[RPBE] Si impurity in a Σ3(110) twist boundary of BCC Mo, 1.19 solute atoms per nm² (remark: the same calculation in r2SCAN missed its lab check): lowest segregation energy E_seg,min with respect to the most stable solute site in bulk Mo (negative if bound) = -0.13 eV